Computed values

* ilmenite-type magnesium metastannate: PBEsol crystallographic density Dx 5.588 g/cc, mean nearest-neighbour (NN) spacing 2.044 Å, unit cell dimension a 5.280 Å, unit-cell edge length c 14.11 Å, mean Mg-site bond distance (CN = 6) 2.128 Å [experiment: a = 5.234 Å (rhombohedral)]
* ZnCu3S4 (space group P4mm): PBE D(E) averaged from about 0.2 eV below to about 0.2 eV above EF 0.367 states/eV per atom
* InGa2N3 (space group I-4m2), [001] axis strained uniaxially by +2%: r²SCAN hole eff. mass (directional harmonic avg.) 0.255 mₑ, elastic strain energy 2.373 meV atom⁻¹, σ_uniaxial (tensile > 0) 3.126 GPa
* Al (space group Fm-3m): PBE D(E) averaged from about 0.2 eV below to about 0.2 eV above EF 0.401 states/eV per atom, average vF 14.29 10⁵ m/s, GH 27.32 GPa, Hill-averaged Young's modulus 73.54 GPa, Poisson's ratio from the Hill-averaged bulk and shear moduli 0.346, polycrystalline longitudinal elastic wave velocity vl 6.516 km/s [experiment: shear modulus = 26 GPa (typical value), Young's modulus = 70 GPa (fcc), Poisson's ratio = 0.347 (isotropic-solid value), longitudinal speed of sound = 6350 m/s (ultrasonic)]
* Rh2O3(III)-type diindium trioxide, [100], [001] shear strain component = +2.25%: r²SCAN (remark: doubtful) hole eff. mass (directional harmonic avg.) 2.485 mₑ
* NaSn2As2 (space group R-3m), uniaxial ε_[1-100] = +2.4%, ε⊥ = 0: r²SCAN D(E) averaged from about 0.2 eV below to about 0.2 eV above EF 0.288 states/eV per atom
* In2GaAlO6 (space group P-6m2): PBE0@PBE computed band gap 3.88 eV
* NbVO4 (space group Cmmm): BLYP magnetization M 0.32 μB/atom